First-principles data

Crystal	Space group	System	Theory	Remark	Result	experiment
Cs2KRbO4Cl2	Cm	-	PBEsol	-	E_f -1.27 eV atom⁻¹	-
AgTlGeBr6	P312	-	PBEsol	-	calculated min. direct gap 0.263 eV	-
BaHfN2O8	C2/m	-	QSGW	-	calculated min. direct gap 7.217 eV	-
GaSb3STe5	No. 160	4 GPa	rVV10	without LO-TO splitting	highest-frequency Γ mode without LO–TO splitting 212 cm-1	-
HfSiO4	No. 141	-1% strain applied along the [110] axis	r2SCAN	-	mean transverse normal strain 0.362 %	-
CuZnIn	No. 216	-	PET-OMAD-S (machine-learned potential)	-	V/N 17.7 Å³/atom	-
YGaH6	No. 166	-	revTPSS	-	DOS within ~0.2 eV of EF 0.077 states/eV per atom	-
VAg3	Pm-3m	-	MS1	-	net magnetic moment μ 0.82 μ_B/atom	-
V2W3CN4	P3m1	-	AM05	doubtful: it includes the strain energy of another functional's geometry	E_f -0.85 eV atom⁻¹	-
PbGe8Si3	No. 156	[1-100]–[11-20] shear strain: +0.75%	MACE-MPA-0 (machine-learned potential)	without LO-TO splitting	highest-frequency Γ mode without LO–TO splitting 348 cm-1	-
MnGaGe	No. 129	[110]–[001] shear strain: +2.25%	LDA	-	DOS within ~0.2 eV of EF 0.637 states/eV per atom; spin polarisation in the vicinity of the Fermi level -15.17 %; maximum local spin moment 2.174 Bohr magnetons; energy difference ΔE with respect to the unstrained lattice 1.712 meV per atom; shearing stress 1.772 GPa	unstrained MnGaGe (Cu2Sb type, P4/nmm): ordered moment = 1.66 μB (for Mn, M(I) site)
ordered Cd0.2Zn0.8S0.2Se0.8	No. 119	-	PBEsol	-	C13 53.85 GPa; C33 87.50 GPa; C44 34.60 GPa; Poisson's ratio (Voigt–Reuss–Hill average) 0.323; longitudinal wave speed cL in a polycrystal 4.332 km s⁻¹; shear sound speed (polycrystalline) 2.215 km s⁻¹	-
Zn2RhCu	P4mm	-	PET-OMat-S (machine-learned potential)	-	frequency of the lowest Γ-point optical mode (negative values denote imaginary frequencies) 125.0 cm-1	-
ordered CsLiSe0.5Te0.5	No. 99	-	TPSSh	-	calculated band gap 3.11 eV	-
CaRh2O6	No. 162	-	HSE06	doubtful	E_f -1.09 eV atom⁻¹	-
PbSnSSe	No. 160	+2.4% (0001) biaxial strain	HSE06	doubtful: the cells may differ in a second way, such as a distortion that only some of them made, so their differences needn't come from the stated change	calculated min. direct gap 0.386 eV	-